First-principles data

| formula | space group | functional | bulk modulus [GPa] |
|---|---|---|---|
| AuCd₂₄Hg₇Te₃₂ | P4̄3m | r²SCAN+rVV10 | 43 |
| In₃Hf₂Mg₃ | P4/mmm | DFT (r2SCAN) | 67 |